OH-terminated amorphous SiO₂ (4.1 OH nm⁻²), (benzene)(1,3-cyclohexadiene)ruthenium adsorbed on a full inhibitor layer of (dimethylamino)trimethylsilane (bound by SiMe3(NMe2) + H* → SiC3H9* + C2H7N; 2.8 per nm²), lateral cell area 1.45 nm², under 10 Pa of gas; transition-state theory on r2SCAN+rVV10 (remark: not checked against measurements; one patch of a glass that a learned potential made; the slab has a lower form; with estimated vibrations); log10 of the equilibrium fractional coverage by the intact molecule at 250 °C, ignoring reactions -8.7
bare Mo(110), MoOF4 adsorbed on a full inhibitor layer of bis(dimethylamino)dimethylsilane (bound by SiMe2(NMe2)2 → SiC6H17N2* + ½ H2; 2.0 per nm²), less one molecule per cell,, 1.54 nm² cell, gas at 10 Pa; transition-state theory on r2SCAN+rVV10 (remark: not checked against measurements; with estimated vibrations); log10 of the equilibrium fractional coverage by the intact molecule at 400 °C, ignoring reactions 0.0
clean tungsten (110) surface, dimethylbis(methylcyclopentadienyl)hafnium adsorbed on a full inhibitor layer of aniline (bound by aniline → C6H6N* + ½ H2; 2.0 per nm²), lateral cell area 1.48 nm², under 10 Pa of gas; transition-state theory on rev-vdW-DF2//r2SCAN+rVV10 (remark: not checked against measurements; with estimated vibrations); log10 of the equilibrium fractional coverage by the intact molecule at 250 °C, ignoring reactions -6.4
clean ruthenium (0001) surface, tetrakis(dimethylamido)hafnium adsorbed on a full inhibitor layer of acetic acid (bound by AcOH → C2H3O2* + ½ H2; 7.6 per nm²), lateral cell area 1.57 nm², under 10 Pa of gas; transition-state theory on rev-vdW-DF2//r2SCAN+rVV10 (remark: not checked against measurements; with estimated vibrations); log10 of the equilibrium fractional coverage by the intact molecule at 250 °C, ignoring reactions -11.4